The zirconium–vacancy complex (Zr_Al–Vac_N) in aluminum nitride (charge 0, spin 1, about Cs symmetry, nucleus: N with 4 Al at 1.87 to 1.91 Å, 3.56 Å from the atom with the most spin, mean of 2 alike) was studied in PBEsol on HSE06 geometries, where its isotropic hyperfine parameter A_iso of ¹⁴N equals 8.15 MHz, its ¹⁴N anisotropic hyperfine constant b (A∥ = a + 2b) equals 1.36 MHz and its atomic spin population (Voronoi partitioning) equals 0.060 electrons. The carbon–magnesium complex (C_B–Mg_B) in c-boron nitride (charge +1, spin 1/2, about Cs symmetry, nucleus: N with 4 B at 1.55 to 1.57 Å, 2.33 Å from the atom with the most spin) was studied in DD-PBE0 on HSE06 geometries, where its isotropic hyperfine parameter A_iso of ¹⁴N equals 5.02 MHz, its ¹⁴N anisotropic hyperfine constant b (A∥ = a + 2b) equals 4.47 MHz, its ¹⁴N nuclear quadrupole coupling constant equals 0.58 MHz and its atomic spin population (Voronoi partitioning) equals 0.069 electrons.